Calculated properties

According to r2SCAN on HSE06 geometries, Hg at the Ga position (HgGa) in hexagonal gallium(III) nitride (charge 0, spin 1/2, about Cs symmetry, nucleus: Ga with 4 N at 1.93 to 1.94 Å, 1.94 Å from the atom with the most spin, mean of 2 alike) has a ⁶⁹Ga quadrupolar coupling constant CQ of 9.79 MHz and a Voronoi atomic spin population ρ of -0.005 electrons.